Ru(0001) (clean surface), RuO4 adsorbed on a full inhibitor layer of iodoethane (bound by EtI → C2H4* + I* + ½ H2; 2.5 per nm²), less one molecule per cell,, 1.57 nm² supercell by r²SCAN+rVV10 → d(O_ads–Ru_surf), shortest 1.94 angstrom, Δz of the precursor's Ru from the undisturbed layer's top heavy atom, positive above it 0.5 angstrom, total Bader charge of the adsorbed molecule -1.44 e
model ruthenium native oxide, disordered RuO₂ on Ru(0001), OH density 3.8 per nm², acetic acid adsorbed, 1.57 nm² supercell by r²SCAN+rVV10 (remark: one patch of a glass that a learned potential made) → d(O_ads–Ru_surf), shortest 2.14 angstrom, d(H_ads–O_surf), shortest 1.61 angstrom, maximum O-H bond elongation upon adsorption 4 %, total Bader charge of the adsorbed molecule 0.11 e